Computed values

Task: estimate the PBE result for ordered Al0.5Ga0.5As0.25P0.25Sb0.5 (Pm, No. 6).
Answer: lattice constant a 7.258 Å, lattice constant b 4.190 Å, lattice constant c 7.273 Å, density 4.320 g/cm³, mean distance to the nearest neighbour 2.495 Å and β of the conventional cell 109.3 °

Q: What does SevenNet-0 (machine-learned potential) give for zirconium orthogermanate (ZrGeO4) (I-4m2, No. 119)?
A: The shear modulus (Hill average) is 48.26 GPa, the Young's modulus (Hill average) is 131.8 GPa, the elastic constant C11 is 246.9 GPa, the elastic constant C12 is 107.7 GPa, the elastic constant C13 is 134.7 GPa and the elastic constant C33 is 221.3 GPa.